Q: What does r²SCAN+rVV10 shifted to the HSE06 gap give for Li2HgI4 (I-42m)?
A: The long-wavelength index of refraction is 2.05, the high-frequency dielectric constant ε_∞ is 4.22, the index of refraction at 589 nm is 2.18, the long-wavelength birefringence is 0.033, the birefringence at 589 nm is 0.044 and the Abbe coefficient is 10.

Task: estimate the r²SCAN result for MoCo2Zn2 (Cmmm).
Answer: E_form 0.1 eV atom⁻¹

Q: What does r²SCAN give for HfNb2Mo8 (C2/m)?
A: The DOS(E_F) (with SOC) is 0.50 per eV per atom.

Task: estimate the r²SCAN result for Ba6CaMg (I4/mmm).
Answer: total magnetic moment per atom 0.0 μ_B/atom

Q: What does r²SCAN give for RuCuZnGa (Pmmm)?
A: The R at λ = 450 nm is 37 %, the R at λ = 550 nm is 41 %, the R at λ = 633 nm is 48 % and the R at λ = 650 nm is 49 %.

Task: estimate the r²SCAN shifted to the HSE06 gap result for Ba2In2O5 (Pmm2).
Answer: n_a(589 nm) 2.14, refractive index n_b at 589 nm 2.20 and real part of the refractive index for E ∥ c at 589 nm 2.16

Task: estimate the GW (G0W0 from r²SCAN) result for Bi2Pd2O7 (Fd-3m).
Answer: theoretical energy band gap 1.4 eV

Task: estimate the r²SCAN+rVV10 result for PdTaF6 (C2/m).
Answer: dE_g/dP -28.5 meV/GPa, theoretical slope of E_g versus the natural logarithm of volume 0.62 eV, theoretical direct band gap deformation potential ∂E_g,dir/∂ln V 0.48 eV, slope of ln(magnetic moment) vs. ln(volume) 0.08 and bulk modulus of elasticity 21.9 GPa

Q: What does r²SCAN+U give for Am2TiO4 (I4/mmm)?
A: The total magnetic moment per atom is 2.0 μ_B/atom.

Q: What does r²SCAN give for CaY2ZrAs4 (P2/m)?
A: The R at λ = 450 nm is 35 %, the R at λ = 550 nm is 41 %, the R at λ = 633 nm is 40 % and the R at λ = 650 nm is 40 %.

Q: What does r²SCAN give for ScMg2 (Cmcm)?
A: The shortest Mg–Mg distance is 3.16 angstrom and the Sc–Mg nearest-neighbor distance is 3.17 angstrom.

Q: What does r²SCAN give for MgHfZn2 (P4/mmm)?
A: The mean atomic volume is 17 Å³ per atom.

Task: estimate the r²SCAN result for Ru3PtAl4 (R-3m).
Answer: Ru 4d projected DOS at the Fermi level (states/eV per Ru atom) 0.46, Pt 5d projected DOS at the Fermi level (states/eV per Pt atom) 0.083 and Al 3p projected DOS at the Fermi level (states/eV per Al atom) 0.12

Task: estimate the r²SCAN+rVV10 result for K3PuCl6 (R-3).
Answer: separation of the two highest valence bands in the VBM spin channel 0.09 eV and splitting between the highest spin-up and highest spin-down valence states 2.77 eV

Q: What does r²SCAN give for TiHg (P4/mmm)?
A: The interband ε_2 at 3 eV is 12 and the interband ε_2 at 5 eV is 19.

Q: What does r²SCAN give for SrRu2Sn3 (Cmcm)?
A: The R at λ = 450 nm is 41 %, the R at λ = 550 nm is 40 %, the R at λ = 633 nm is 45 % and the R at λ = 650 nm is 46 %.